W₂Tc₂O₁₃ (space group P1̄, No. 2) / r²SCAN+rVV10 / net magnetic moment μ 0.00 μ_B/atom
Ni(HNO3)(NO3)2 (space group P1) / r²SCAN+U+rVV10 (remark: the magnetic order is undecided) / net magnetic moment μ 0.14 μ_B/atom
Nb₅C₄ (space group I4/m, No. 87) / DFT-r2SCAN / net magnetic moment μ 0.00 μ_B/atom
BaIr₄Al₄ (space group I4/mmm, No. 139) / r²SCAN+rVV10 / net magnetic moment μ 0.00 μ_B/atom
RbNa₂Th₆Mg₈P₈N₆H (space group P3m1, No. 156) / r²SCAN+rVV10 / net magnetic moment μ 0.00 μ_B/atom
HfAs₂O₅ (space group C2/c, No. 15) / DFT-r2SCAN / net magnetic moment μ 0.00 μ_B/atom
Fe₃Al₃Si₂ (space group P1̄, No. 2) / DFT-r2SCAN / net magnetic moment μ 0.00 μ_B/atom
Mg₃Te₂Se (space group Cc, No. 9) / HSEsol / net magnetic moment μ 0.00 μ_B/atom
AlCrTi2Ta2O12 (space group Cmmm) / DFT-HSE06 / net magnetic moment μ 0.00 μ_B/atom
Ni₃Se₄ (space group Fd3̄m, No. 227) / DFT-r2SCAN / net magnetic moment μ 0.06 μ_B/atom
Li₉Sr₂Cu₁₉ (space group P3̄m1, No. 164) / r²SCAN+rVV10 / net magnetic moment μ 0.00 μ_B/atom
BaLaMgSbO₆ (space group Pc, No. 7) / DFT-r2SCAN / net magnetic moment μ 0.00 μ_B/atom
SrMnO₃ (space group Pnma, No. 62) / r²SCAN+rVV10 / net magnetic moment μ 0.00 μ_B/atom
Cd₁₄O(BO₃)₈ (space group P1, No. 1) / DFT-r2SCAN / net magnetic moment μ 0.00 μ_B/atom
Ti₃W₂C₄N (space group Pmma, No. 51) / DFT-r2SCAN / net magnetic moment μ 0.00 μ_B/atom
Ba2CaB2N4 (space group C2/m) / r²SCAN+rVV10 / net magnetic moment μ 0.00 μ_B/atom
BiInO₃ (space group Pnma, No. 62) / r²SCAN+rVV10 / net magnetic moment μ 0.00 μ_B/atom
AlAs (space group Pbam, No. 55) / DFT-r2SCAN / net magnetic moment μ 0.00 μ_B/atom
Co₃V₈O₂₄ (space group P1̄, No. 2) / r²SCAN+U / net magnetic moment μ 0.00 μ_B/atom
TiNbMo (space group P3m1) / DFT-PBEsol / net magnetic moment μ 0.00 μ_B/atom
CaGd₃N₄ (space group Pm3̄m, No. 221) / DFT-r2SCAN / net magnetic moment μ 2.50 μ_B/atom
Cd₃TeS₂ (space group Fdd2, No. 43) / r²SCAN+rVV10 / net magnetic moment μ 0.00 μ_B/atom
MgZn₂Al₆O₁₂ (space group P3̄m1, No. 164) / DFT-r2SCAN / net magnetic moment μ 0.00 μ_B/atom
Al₄Mo₅ReN₁₂ (space group P6̄2m, No. 189) / DFT-r2SCAN / net magnetic moment μ 0.00 μ_B/atom
LiRhAl₂ (space group Cmcm, No. 63) / DFT-r2SCAN / net magnetic moment μ 0.00 μ_B/atom
Cr11Fe2Al (space group P4/mmm) / DFT-r2SCAN (remark: the magnetic order is undecided) / net magnetic moment μ 0.16 μ_B/atom
YMn₂Si₂ (space group I4/mmm, No. 139) / DFT-r2SCAN / net magnetic moment μ 0.00 μ_B/atom
Bi2Te3 (space group P-3c1) / optB86b-vdW / net magnetic moment μ 0.00 μ_B/atom
Ca9In2O12 (space group P-1) / DFT-r2SCAN / net magnetic moment μ 0.00 μ_B/atom
PbHg₁₀RuSe₄S₈ (space group P1, No. 1) / r²SCAN+rVV10 / net magnetic moment μ 0.00 μ_B/atom
Ba₃₅GdGe₁₅AsO₄ (space group Pm, No. 6) / DFT-r2SCAN (remark: the magnetic order is undecided) / net magnetic moment μ 0.16 μ_B/atom
tetragonal Pr₂NiO₄ (space group I4/mmm, No. 139) / DFT-r2SCAN (remark: 4f moments left out) / net magnetic moment μ 0.00 μ_B/atom